DFT results

We ran HSE06 hybrid DFT on KNa2P in Pmmn and found that its calculated band gap is 0.86 eV.
When ordered Cd0.5Zn0.5Te (1 1 0) in Pmc21, #26 (7.7 Å thick film) is calculated with HSE12s, the calculated band gap is 2.39 eV.
When a (100) film of SrO2 (about 10 Å thick) is calculated with HSE06 hybrid DFT, the calculated band gap is 4.00 eV.
When an Au atom occupying a Zn lattice site in CsMg2Zn2As3 in Pmmm, #47 (1 in every 8 substituted) is calculated with PET-OMAD-S (machine-learned potential), the substitution energy is 0.34 eV.
When an As atom occupying a P lattice site (site 2 of 2) in LiTiP2O7 in P21, #4 (1 in every 8 substituted) is calculated with B3LYP (remark: doubtful), the calculated widest gap near the Fermi level is 2.181 eV.
We ran r2SCAN+SOC on the (001) surface of CuTiGe in I4/mmm (13.0 Å film) and found that its calculated band gap is 0.00 eV.
We ran r2SCAN meta-GGA on ZnAl3 in C2/m, #12 and found that its bulk modulus is 91 GPa.
We ran optB88-vdW on Ti3Ru2Rh in P4/mmm, #123 and found that its density of states within about 0.4 eV of the Fermi level is 0.833 states/eV per atom.